First-principles data

When a Zn atom (bonded to 5 O; 3.96 Å from the defect) at interstitial H (charge +1; as a hydroxyl; nearest metals Zn at 2.5 Å, Zn at 2.5 Å, Zn at 2.5 Å, Zn at 2.6 Å and Zn at 2.7 Å) in a-In-Zn-O (cation ratio In:Zn = 1:5) is calculated with r²SCAN (remark: such values missed their lab check; a learned potential made the glass), the ⁶⁷Zn quadrupole coupling C_Q (eQV_zz/h) is 17.3 MHz and the EFG asymmetry parameter η is 0.71.
When a Zn atom (bonded to 4 O and 1 H; to 4 O without the defect; 2.24 Å from the defect) at interstitial H (charge -1; as H on metal; nearest metals In at 1.8 Å, In at 2.1 Å, Zn at 2.2 Å, Zn at 2.8 Å and Ga at 3.0 Å) in non-crystalline In–Ga–Zn oxide with [In]:[Ga]:[Zn] = 4:1:1 is calculated with LAK on r2SCAN geometries (remark: such values missed their lab check; a learned potential made the glass; the structure isn't a minimum in HSE06; usually not the lowest form at this charge; the sign means little, as η is near 1), the ⁶⁷Zn quadrupole coupling C_Q (eQV_zz/h) is -26.1 MHz.
We ran LAK on r2SCAN geometries on a Zn atom (bonded to 3 O; to 4 O without the defect; 2.38 Å from the defect) at an O vacancy (charge +2; the missing O was bonded to 2 Ga and 2 Zn; nearest metals Zn at 2.4 Å, Ga at 2.4 Å, Zn at 2.5 Å, Ga at 3.0 Å and Zn at 3.1 Å) in amorphous In-Ga-Zn oxide (In:Ga:Zn = 1:3:6) (remark: such values missed their lab check; a learned potential made the glass) and found that its ⁶⁷Zn quadrupole coupling C_Q (eQV_zz/h) is 62.2 MHz.
When a Zn atom (bonded to 4 O at 1.94 to 2.04 Å) in reduced-density amorphous InGaZnO4 (ρ = 5.24 g cm⁻³) (defect-free quenched configuration #7) is calculated with r²SCAN (remark: such values missed their lab check; a learned potential made the glass), the ⁶⁷Zn quadrupole coupling C_Q (eQV_zz/h) is -8.7 MHz and the EFG asymmetry parameter η is 0.43.
When a Zn atom (bonded to 4 O at 1.87 to 2.13 Å) in non-crystalline In–Ga–Zn oxide with [In]:[Ga]:[Zn] = 4:2:3 (defect-free quenched configuration #6) is calculated with HSE06 on r2SCAN geometries (remark: such values missed their lab check; a learned potential made the glass), the ⁶⁷Zn quadrupole coupling C_Q (eQV_zz/h) is 36.0 MHz.
We ran HSE06 on r2SCAN geometries on a Zn atom (bonded to 4 O; 3.64 Å from the defect) at interstitial H (charge -1; as a hydroxyl; nearest metals Zn at 2.3 Å, In at 2.5 Å, In at 2.8 Å, Zn at 2.8 Å and Ga at 3.1 Å) in amorphous In-Ga-Zn oxide (In:Ga:Zn = 1:1:2) (remark: such values missed their lab check; a learned potential made the glass; it may ionize in a larger cell; metals trap two of the electrons, and in HSE06 such forms are almost never as stable as charge +1; includes a lasting rearrangement of the glass) and found that its ⁶⁷Zn quadrupole coupling C_Q (eQV_zz/h) is 13.5 MHz.
We ran LAK on r2SCAN geometries on a Zn atom (bonded to 4 O; 3.57 Å from the defect) at an O vacancy holding one H (charge -1; as H on metal; the missing O was bonded to 1 In and 2 Ga; nearest metals Ga at 1.5 Å, In at 1.6 Å, Ga at 2.3 Å, Ga at 3.3 Å and Zn at 3.6 Å) in non-crystalline In–Ga–Zn oxide with [In]:[Ga]:[Zn] = 1:4:1 (remark: such values missed their lab check; a learned potential made the glass; metals trap two of the electrons, and in HSE06 such forms are almost never as stable as charge +1) and found that its ⁶⁷Zn quadrupole coupling C_Q (eQV_zz/h) is 31.7 MHz.
When a Zn atom (bonded to 4 O at 1.92 to 2.05 Å) in a-In-Zn-O (cation ratio In:Zn = 1:3) (defect-free quenched configuration #3) is calculated with LAK on r2SCAN geometries (remark: such values missed their lab check; a learned potential made the glass), the ⁶⁷Zn quadrupole coupling C_Q (eQV_zz/h) is 27.6 MHz.
When a Zn atom (bonded to 4 O; 3.69 Å from the defect) at interstitial H (charge -1; as a hydroxyl; nearest metals Zn at 2.4 Å, Zn at 2.4 Å, Ga at 3.1 Å, In at 3.4 Å and Ga at 3.4 Å) in non-crystalline In–Ga–Zn oxide with [In]:[Ga]:[Zn] = 1:1:4 is calculated with r²SCAN (remark: such values missed their lab check; a learned potential made the glass; metals trap two of the electrons, and in HSE06 such forms are almost never as stable as charge +1), the ⁶⁷Zn quadrupole coupling C_Q (eQV_zz/h) is -17.2 MHz and the EFG asymmetry parameter η is 0.26.
We ran HSE06 on r2SCAN geometries on a Zn atom (bonded to 4 O; to 5 O without the defect; 3.45 Å from the defect) at an O vacancy holding one H (charge -1; as H on metal; the missing O was bonded to 2 In and 2 Zn; nearest metals In at 1.6 Å, In at 1.9 Å, In at 2.5 Å, Zn at 2.5 Å and Zn at 2.8 Å) in non-crystalline In–Ga–Zn oxide with [In]:[Ga]:[Zn] = 5:1:6 (remark: such values missed their lab check; a learned potential made the glass; it may ionize in a larger cell; metals trap two of the electrons, and in HSE06 such forms are almost never as stable as charge +1; includes a lasting rearrangement of the glass) and found that its ⁶⁷Zn quadrupole coupling C_Q (eQV_zz/h) is 17.4 MHz.
We ran HSE06 on r2SCAN geometries on a Zn atom (bonded to 4 O; 2.82 Å from the defect) at interstitial H (charge -1; as H on metal; nearest metals In at 1.8 Å, Ga at 2.7 Å, Ga at 2.7 Å, Zn at 2.8 Å and Zn at 2.9 Å) in non-crystalline In–Ga–Zn oxide with [In]:[Ga]:[Zn] = 1:3:2 (remark: such values missed their lab check; a learned potential made the glass; usually not the lowest form at this charge) and found that its ⁶⁷Zn quadrupole coupling C_Q (eQV_zz/h) is 21.6 MHz.
We ran r²SCAN on a Zn atom (bonded to 5 O at 1.97 to 2.34 Å) in non-crystalline In–Ga–Zn oxide with [In]:[Ga]:[Zn] = 2:2:1 (defect-free quenched configuration #1) (remark: such values missed their lab check; a learned potential made the glass; the sign means little, as η is near 1) and found that its ⁶⁷Zn quadrupole coupling C_Q (eQV_zz/h) is 18.4 MHz and its EFG asymmetry parameter η is 0.97.
When a Zn atom (bonded to 5 O at 2.01 to 2.11 Å) in a-Ga-Zn-O (cation ratio Ga:Zn = 1:5) (defect-free quenched configuration #2) is calculated with r2SCAN with semicore states (remark: such values missed their lab check; a learned potential made the glass), the ⁶⁷Zn quadrupole coupling C_Q (eQV_zz/h) is 15.7 MHz.
When a Zn atom (bonded to 5 O; 2.37 Å from the defect) at interstitial H (charge +1; as a hydroxyl; nearest metals Ga at 2.3 Å, Zn at 2.4 Å, Ga at 2.5 Å, Ga at 2.9 Å and In at 3.3 Å) in non-crystalline In–Ga–Zn oxide with [In]:[Ga]:[Zn] = 2:1:2 is calculated with r²SCAN (remark: such values missed their lab check; a learned potential made the glass; includes a lasting rearrangement of the glass), the ⁶⁷Zn quadrupole coupling C_Q (eQV_zz/h) is -10.9 MHz and the EFG asymmetry parameter η is 0.41.
When a Zn atom (bonded to 4 O; 3.71 Å from the defect) at an O vacancy holding one H (charge +1; as H on metal; the missing O was bonded to 3 In and 1 Zn; nearest metals Zn at 1.8 Å, In at 2.2 Å, In at 2.3 Å, In at 2.5 Å and In at 3.6 Å) in amorphous In-Ga-Zn oxide (In:Ga:Zn = 5:1:3) is calculated with HSE06 on r2SCAN geometries (remark: such values missed their lab check; a learned potential made the glass), the ⁶⁷Zn quadrupole coupling C_Q (eQV_zz/h) is 18.5 MHz.
We ran HSE06 on r2SCAN geometries on a Zn atom (bonded to 4 O; 3.24 Å from the defect) at an O vacancy holding one H (charge +1; as H on metal; the missing O was bonded to 1 In and 3 Zn; nearest metals In at 2.0 Å, Zn at 2.1 Å, Zn at 2.2 Å, Zn at 2.7 Å and Zn at 3.2 Å) in non-crystalline In–Ga–Zn oxide with [In]:[Ga]:[Zn] = 3:1:1 (remark: such values missed their lab check; a learned potential made the glass) and found that its ⁶⁷Zn quadrupole coupling C_Q (eQV_zz/h) is -18.0 MHz.